Calculated properties

indium gallium zinc oxide (space group P2/m), point defect Mn_Ga, Ga and Zn ordered in rows, charge 0, spin 2, about Cs symmetry, nucleus: Ga with 5 O at 1.87 to 2.18 Å, 3.33 Å from the atom with the most spin, mean of 2 alike by PBEsol on HSE06 geometries (remark: the isotropic part lacks core polarization) -> isotropic ⁶⁹Ga hyperfine coupling a 19.1 MHz, axial ⁶⁹Ga hyperfine coupling b (A∥ = a + 2b) 0.76 MHz